DFT results

Crystal, System, Theory, Remark, Result
amorphous ternary oxide containing indium and gallium in a mole ratio of 1 to 2, metal with a share of the trapped electrons at an O vacancy (charge 0), HSE06 on r2SCAN geometries, such values missed their lab check; a learned potential made the glass, average absolute value of e²qQ/h (C_Q) for ⁷¹Ga at 9 such sites occupied by gallium 19.2 MHz; lower end of the range of unsigned ⁷¹Ga quadrupole couplings C_Q at 9 such gallium sites 9.9 MHz; absolute ⁷¹Ga C_Q (highest of 9 sites where that metal is Ga) 28.0 MHz; 1σ variability of the ⁷¹Ga QCC magnitude (C_Q) among 9 Ga sites 5.3 MHz
"In-Ga-Zn oxide (amorphous, 2:1:1 metal atomic ratio)", metal with a share of the trapped electrons at an O vacancy holding one H (charge -1; with two electrons trapped on metals), LAK on r2SCAN geometries, such values missed their lab check; a learned potential made the glass; some sites may ionize in a larger cell; some sites aren't minima in HSE06; some sites include a lasting rearrangement of the glass; most sites are probably less stable than at charge +1, average absolute value of e²qQ/h (C_Q) for ⁷¹Ga at 7 such sites occupied by gallium 22.8 MHz; lower end of the range of unsigned ⁷¹Ga quadrupole couplings C_Q at 7 such gallium sites 8.9 MHz; absolute ⁷¹Ga C_Q (highest of 7 sites where that metal is Ga) 39.8 MHz; 1σ variability of the ⁷¹Ga QCC magnitude (C_Q) among 7 Ga sites 9.7 MHz
amorphous In-Ga oxide (In:Ga = 1:5), nearest metal to an H on metal at an O vacancy holding two H (charge 0), HSE06 on r2SCAN geometries, such values missed their lab check; a learned potential made the glass, average absolute value of e²qQ/h (C_Q) for ⁷¹Ga at 4 such sites occupied by gallium 26.4 MHz; lower end of the range of unsigned ⁷¹Ga quadrupole couplings C_Q at 4 such gallium sites 14.0 MHz; absolute ⁷¹Ga C_Q (highest of 4 sites where that metal is Ga) 35.1 MHz; 1σ variability of the ⁷¹Ga QCC magnitude (C_Q) among 4 Ga sites 8.9 MHz
amorphous In-Ga-Zn oxide (In:Ga:Zn = 3:1:2), metal with a share of the trapped electrons at an O vacancy (charge 0), LAK on r2SCAN geometries, such values missed their lab check; a learned potential made the glass; some sites include a lasting rearrangement of the glass, average absolute value of e²qQ/h (C_Q) for ⁷¹Ga at 5 such sites occupied by gallium 14.3 MHz; lower end of the range of unsigned ⁷¹Ga quadrupole couplings C_Q at 5 such gallium sites 11.1 MHz; absolute ⁷¹Ga C_Q (highest of 5 sites where that metal is Ga) 20.8 MHz; 1σ variability of the ⁷¹Ga QCC magnitude (C_Q) among 5 Ga sites 4.3 MHz
"In-Ga-Zn oxide (amorphous, 1:3:2 metal atomic ratio)", metal with a share of the trapped electrons at an O vacancy (charge 0), r2SCAN, such values missed their lab check; a learned potential made the glass, absolute ⁷¹Ga C_Q (highest of 23 sites where that metal is Ga) 28.9 MHz; 1σ variability of the ⁷¹Ga QCC magnitude (C_Q) among 23 Ga sites 6.4 MHz
amorphous InGaZnO4 (cooled at 270 K/ps), metal with a share of the trapped electrons at interstitial H (charge -1; with two electrons trapped on metals), LAK on r2SCAN geometries, such values missed their lab check; a learned potential made the glass; some sites include a lasting rearrangement of the glass; most sites are probably less stable than at charge +1, average absolute value of e²qQ/h (C_Q) for ⁷¹Ga at 8 such sites occupied by gallium 19.8 MHz; lower end of the range of unsigned ⁷¹Ga quadrupole couplings C_Q at 8 such gallium sites 9.2 MHz; absolute ⁷¹Ga C_Q (highest of 8 sites where that metal is Ga) 37.7 MHz; 1σ variability of the ⁷¹Ga QCC magnitude (C_Q) among 8 Ga sites 10.5 MHz
"In-Ga-Zn oxide (amorphous, 1:2:1 metal atomic ratio)", nearest metal to an H on metal at an O vacancy holding one H (charge -1; with two electrons trapped on metals), HSE06 on r2SCAN geometries, such values missed their lab check; a learned potential made the glass; some sites may ionize in a larger cell; some sites aren't minima in HSE06; some sites include a lasting rearrangement of the glass; most sites are probably less stable than at charge +1, average absolute value of e²qQ/h (C_Q) for ⁷¹Ga at 8 such sites occupied by gallium 23.0 MHz; lower end of the range of unsigned ⁷¹Ga quadrupole couplings C_Q at 8 such gallium sites 9.8 MHz; absolute ⁷¹Ga C_Q (highest of 8 sites where that metal is Ga) 35.1 MHz; 1σ variability of the ⁷¹Ga QCC magnitude (C_Q) among 8 Ga sites 7.9 MHz
"In-Ga-Zn oxide (amorphous, 1:4:1 metal atomic ratio)", nearest metal to an H on metal at an O vacancy holding one H (charge -1; with two electrons trapped on metals), LAK on r2SCAN geometries, such values missed their lab check; a learned potential made the glass; some sites may ionize in a larger cell; some sites include a lasting rearrangement of the glass; most sites are probably less stable than at charge +1, average absolute value of e²qQ/h (C_Q) for ⁷¹Ga at 6 such sites occupied by gallium 25.9 MHz; lower end of the range of unsigned ⁷¹Ga quadrupole couplings C_Q at 6 such gallium sites 13.1 MHz; absolute ⁷¹Ga C_Q (highest of 6 sites where that metal is Ga) 38.9 MHz; 1σ variability of the ⁷¹Ga QCC magnitude (C_Q) among 6 Ga sites 10.2 MHz; size of the quadrupole coupling C_Q of ⁷¹Ga (mean over the 3 sites where it's bonded to 3 O and 1 H) 26.7 MHz; size of the quadrupole coupling C_Q of ⁷¹Ga (mean over the 3 sites where it's bonded to 4 O and 1 H) 25.1 MHz
amorphous ternary oxide containing gallium and zinc in a mole ratio of 2 to 1, metal with a share of the trapped electrons at interstitial H (charge -1; with two electrons trapped on metals), HSE06 on r2SCAN geometries, such values missed their lab check; a learned potential made the glass; most sites include a lasting rearrangement of the glass; most sites are probably less stable than at charge +1, average absolute value of e²qQ/h (C_Q) for ⁷¹Ga at 7 such sites occupied by gallium 28.4 MHz; lower end of the range of unsigned ⁷¹Ga quadrupole couplings C_Q at 7 such gallium sites 22.2 MHz; absolute ⁷¹Ga C_Q (highest of 7 sites where that metal is Ga) 35.2 MHz; 1σ variability of the ⁷¹Ga QCC magnitude (C_Q) among 7 Ga sites 4.3 MHz
amorphous In-Ga-Zn oxide (In:Ga:Zn = 1:3:6), nearest metal to an H on metal at interstitial H (charge -1), HSE06 on r2SCAN geometries, such values missed their lab check; a learned potential made the glass; some sites include a lasting rearrangement of the glass; most sites probably have a lower form, absolute ⁷¹Ga C_Q (highest of 7 sites where that metal is Ga) 24.3 MHz; 1σ variability of the ⁷¹Ga QCC magnitude (C_Q) among 7 Ga sites 3.9 MHz
Ga₂O₃ (amorphous), nearest metal to an H on metal at an O vacancy holding one H (charge -1; with two electrons trapped on metals), HSE06 on r2SCAN geometries, such values missed their lab check; a learned potential made the glass; some sites include a lasting rearrangement of the glass; most sites are probably less stable than at charge +1, average absolute value of e²qQ/h (C_Q) for ⁷¹Ga at 10 such sites occupied by gallium 24.7 MHz; lower end of the range of unsigned ⁷¹Ga quadrupole couplings C_Q at 10 such gallium sites 15.4 MHz; absolute ⁷¹Ga C_Q (highest of 10 sites where that metal is Ga) 40.3 MHz; 1σ variability of the ⁷¹Ga QCC magnitude (C_Q) among 10 Ga sites 9.3 MHz; size of the quadrupole coupling C_Q of ⁷¹Ga (mean over the 3 sites where it's bonded to 3 O and 1 H) 20.2 MHz; size of the quadrupole coupling C_Q of ⁷¹Ga (mean over the 7 sites where it's bonded to 4 O and 1 H) 26.7 MHz
amorphous ternary oxide containing gallium and zinc in a mole ratio of 1 to 1, metal with a share of the trapped electrons at an O vacancy holding one H (charge -1; with two electrons trapped on metals), LAK on r2SCAN geometries, such values missed their lab check; a learned potential made the glass; most sites are probably less stable than at charge +1, absolute ⁷¹Ga C_Q (highest of 8 sites where that metal is Ga) 30.2 MHz; 1σ variability of the ⁷¹Ga QCC magnitude (C_Q) among 8 Ga sites 4.9 MHz